compound & symmetry & method & electron effective mass m* [m_e] \\
\hline
SnHfO4 & P-421m, #113 & optB88-vdW & 0.41 \\